First-principles data

CuZn14Ga3Al6TaV7N32 (space group P1), Li-for-Zn substitution by the study of a defect (r2SCAN, against HSE06's band edges, with one trapped carrier's self-interaction removed) => E_form (mid-gap Fermi level, growth conditions favoring the defect) 0.55 eV